DFT results

amorphous Si3N4 with surface densities of 4.3 NH2 and 4.3 NH per nm², reaction C5HF6O2* + H2O → Hhfac + OH* at a full inhibitor layer of hexafluoroacetylacetone (enol) (bound by Hhfac + NH2* → C5HO2F6* + NH3; 1.7 per nm²), 1.16 nm² cell
functional: r²SCAN+rVV10
remark: one patch of a glass that a learned potential made; the slab has a lower form
Bader charge of the reacting Si atom at the transition state: 3.20 e
Bader charge of the reacting H atom at the transition state: 0.65 e

amorphous SiO2 film surface with an areal OH density of 4.1/nm², reaction O-[C5H13O2Si]* + MoOCl4 → O-MoCl4(O[C5H13O2Si])* at a full inhibitor layer of trimethoxy(propyl)silane (bound by Si(nPr)(OMe)3 + H* → SiC5H13O2* + CH4O; 2.8 per nm²), less one molecule per cell,, 1.45 nm² cell
functional: r²SCAN+rVV10
remark: an unconfirmed saddle; one patch of a glass that a learned potential made; the slab has a lower form
Bader charge of the reacting Si atom at the transition state: 3.18 e
Bader charge of the reacting Mo atom at the transition state: 2.41 e